Computed values

| Crystal | Symmetry | Case | Method | Result |
|---|---|---|---|---|
| La3 P1 Se2 | Immm | neutral vacancy on the phosphorus sublattice, 30-atom cell | r²SCAN+SOC | DOS within ~0.4 eV of EF 0.522 states/eV per atom |
| ordered CdS0.5Se0.5 | I-42d | (110) surface, 6.3 Å film | PET-OMAD-S+D3(BJ) (machine-learned potential) | surface energy per unit area 0.63 J m-2 |
| Co3 Hf1 Zr2 | P-3m1 | (10-10) surface, 7.7 Å film | SevenNet-l3i5 (machine-learned potential) | surface energy per unit area 1.42 J m-2 |
| In1 Ni1 O3 | R3c | - | hybrid DFT (HSE06) | magnetization M 0.20 μB/atom |